monoclinic Zn4MnSe5 (Cm, #8)
functional: PBE
maximum local spin moment: 4.204 μB